{"compound": "Nb2RhO7", "space_group": "P42/mnm", "method": "r2SCAN+rVV10", "remark": "the magnetic order is undecided", "total magnetic moment per atom [μB/atom]": 0.10}
{"compound": "FeKO2", "space_group": "Cc", "method": "r2SCAN+U", "total magnetic moment per atom [μB/atom]": 0.00}
{"compound": "V6YS8", "space_group": "P1", "method": "r²SCAN", "total magnetic moment per atom [μB/atom]": 0.00}
{"compound": "Pt2Co4Ba", "space_group": "P-3", "method": "r²SCAN", "remark": "the magnetic order is undecided", "total magnetic moment per atom [μB/atom]": 1.07}
{"compound": "CsLiCo2Si4O10F2", "space_group": "C2/m", "method": "r2SCAN+U+rVV10", "remark": "the magnetic order is undecided", "total magnetic moment per atom [μB/atom]": 0.30}
{"compound": "δ-AlO2H", "space_group": "Pmn21", "method": "r²SCAN", "total magnetic moment per atom [μB/atom]": 0.00}
{"compound": "RuTi4Ge", "space_group": "Pm", "method": "r²SCAN", "total magnetic moment per atom [μB/atom]": 0.00}
{"compound": "HfRhAg2O5", "space_group": "P1", "method": "r²SCAN", "remark": "the magnetic order is undecided", "total magnetic moment per atom [μB/atom]": 0.04}
{"compound": "BiCuVO6", "space_group": "P-1", "method": "r2SCAN+rVV10", "remark": "the magnetic order is undecided", "total magnetic moment per atom [μB/atom]": 0.04}
{"compound": "MnS2", "space_group": "P42/nmc", "method": "r2SCAN+rVV10", "total magnetic moment per atom [μB/atom]": 1.00}
{"compound": "Ge2SiO6", "space_group": "I-42d", "method": "HSE06", "total magnetic moment per atom [μB/atom]": 0.00}
{"compound": "NaSbF6", "space_group": "P21/c", "method": "r²SCAN", "total magnetic moment per atom [μB/atom]": 0.00}
{"compound": "MoC", "space_group": "P42mc", "method": "r²SCAN", "total magnetic moment per atom [μB/atom]": 0.00}
{"compound": "Mg4Si2O7(OH)2", "space_group": "Imm2", "method": "r2SCAN+rVV10", "total magnetic moment per atom [μB/atom]": 0.00}
{"compound": "Pt5CrNb", "space_group": "P6/mmm", "method": "r²SCAN", "total magnetic moment per atom [μB/atom]": 0.00}
{"compound": "ScTcO4", "space_group": "I41md", "method": "r²SCAN", "total magnetic moment per atom [μB/atom]": 0.33}